Formula, Space group, Case, Method, Remark, Formation energy [eV]
Al4C5Ta2, C2/m, "neutral C vacancy (V_C) (next to 4 Al), 33-site supercell, all Δμ = 0 relative to the elemental phases", mBEEF, doubtful: it includes the strain energy of another functional's geometry, 1.40
MoSe8TaW2, P-6m2, "neutral antisite Mo on the W sublattice (Mo_W), 36-site supercell, all Δμ = 0 relative to the elemental phases", PET-MAD-S 1.6 (machine-learned potential), doubtful: it includes the strain energy of another functional's geometry, -0.39
In8SSe3Te4, P3m1, "neutral S self-interstitial (S_i), 48-site supercell, all Δμ = 0 relative to the elemental phases", rVV10, -, -0.17
Cd7STe6, R3m, "neutral antisite Te on the Cd sublattice (Te_Cd) (site 5 of 7), 42-site supercell, all Δμ = 0 relative to the elemental phases", r2SCAN+rVV10, -, 2.39
Cu6La2P3, P31m, "neutral antisite P on the Cu sublattice (P_Cu) (7-fold site), 33-site supercell, all Δμ = 0 relative to the elemental phases", HSE06, doubtful: it includes the strain energy of another functional's geometry, 0.47
CaP4Ru6, P-6m2, "neutral P vacancy (V_P) (9-fold site), 33-site supercell, all Δμ = 0 relative to the elemental phases", r2SCAN-L, doubtful: it includes the strain energy of another functional's geometry, 4.60
Ag2Cu7, C2/m, "neutral Cu vacancy (V_Cu) (next to 4 Ag and 7 Cu), in the silver-rich limit, using a cell of 27 atoms", r2SCAN+rVV10, -, 0.95
HfNbO8Ti2, Immm, "neutral O vacancy (V_O) (next to 1 Nb and 2 Ti), 36-site supercell, all Δμ = 0 relative to the elemental phases", r2SCAN, -, 6.13
Ga8As5Sb3, Pmm2, "neutral Ga vacancy (site 3 of 6), 32-atom cell, from the pure elements", SevenNet-0 (machine-learned potential), -, 2.03
In3Ru2Sc3, P31m, "neutral In self-interstitial (In_i), 24-site supercell, all Δμ = 0 relative to the elemental phases", vdW-DF3-opt2, doubtful: it includes the strain energy of another functional's geometry, 1.57
C4Hf3V, Pm-3m, "neutral C vacancy (Vac_C) (next to 6 Hf), 32-site supercell, all Δμ = 0 relative to the elemental phases", PET-OMAD-S (machine-learned potential), -, 1.86
Cd7Se6Te, R3m, "neutral Se vacancy (site 6 of 6), 42-atom cell, from the pure elements", HSE06, doubtful: it includes the strain energy of another functional's geometry, 3.07
Mg11NiSr, P-1, "neutral Ni self-interstitial (Ni_i), 26-site supercell, all Δμ = 0 relative to the elemental phases", vdW-DF2, -, -0.28
BaCu3S3, Pm-3n, "neutral S self-interstitial (S_i), 28-site supercell, all Δμ = 0 relative to the elemental phases", r2SCAN, -, 0.92
In2Ga2P3As, Pm, "neutral As-on-P antisite (site 2 of 6), 32-atom cell, from the pure elements", LDA, doubtful: it includes the strain energy of another functional's geometry, 0.01
Pb4AsI5, P-1, "neutral Pb-on-I antisite (site 1 of 3), 30-atom cell, from the pure elements", r2SCAN, doubtful, 2.87
NaAg2SbBr6, R3, "neutral Cu interstitial, 30-atom cell, from the pure elements", r2SCAN+D3(BJ), -, 1.75
Au3KNa2P2, R-3m, "neutral P vacancy (V_P), 32-site supercell, all Δμ = 0 relative to the elemental phases", optB88-vdW, doubtful: it includes the strain energy of another functional's geometry, 1.63
Mo2S8TiW, P3m1, "neutral S vacancy (V_S) (site 7 of 8), 36-site supercell, all Δμ = 0 relative to the elemental phases", optB88-vdW, doubtful: it includes the strain energy of another functional's geometry, 3.36
Sr2ZrAlO6, Fm-3m, "neutral Zr vacancy, 40-atom cell, from the pure elements", r2SCAN+SOC, -, 18.10
NbIrCo4, F-43m, "neutral Ir-on-Co antisite, 24-atom cell, from the pure elements", r2SCAN, -, 0.31
BaMnPtO6, P312, "neutral Ba vacancy, 54-atom cell, from the pure elements", r2SCAN, -, 10.28
MnO6Sr2W, P21/c, "neutral Sr vacancy (V_Sr), 40-site supercell, all Δμ = 0 relative to the elemental phases", PBEsol, not the ground state, 4.37
Al8CoCuRu6, P4/mmm, "neutral Ru vacancy (V_Ru) (site 1 of 4), 32-site supercell, all Δμ = 0 relative to the elemental phases", r2SCAN, -, 1.53
Mn4CuAl5, P4/mmm, "neutral Mn vacancy (site 2 of 2), 40-atom cell, from the pure elements", N12, doubtful: it includes the strain energy of another functional's geometry, 1.46
AlIn5N6, P3m1, "neutral antisite Al on the In sublattice (Al_In) (site 4 of 5), 36-site supercell, all Δμ = 0 relative to the elemental phases", TPSS, doubtful: it includes the strain energy of another functional's geometry, -3.19
S3Zr2, P-31c, "neutral S self-interstitial (S_i), in the sulfur-rich limit, using a cell of 40 atoms", HSE06, doubtful: it includes the strain energy of another functional's geometry, 1.56
Cd4Mg2SSe5, Pm, "neutral Se vacancy (V_Se) (site 5 of 5), 48-site supercell, all Δμ = 0 relative to the elemental phases", HSE06, -, 3.81
Mn3SiTi2, P63/mmc, "neutral Si vacancy (V_Si), 36-site supercell, all Δμ = 0 relative to the elemental phases", PBEsol, -, 3.75
CdHg2Te6Zn3, Cm, "neutral Zn vacancy (V_Zn) (site 2 of 3), 36-site supercell, all Δμ = 0 relative to the elemental phases", LDA, doubtful: it includes the strain energy of another functional's geometry, 2.23
MgRh4NiIn2, P4/mmm, "neutral Rh-on-Ni antisite, 32-atom cell, from the pure elements", PBEsol, -, 0.35
CdCu4Yb, F-43m, "neutral antisite Yb on the Cd sublattice (Yb_Cd), 24-site supercell, all Δμ = 0 relative to the elemental phases", r2SCAN, doubtful, 0.26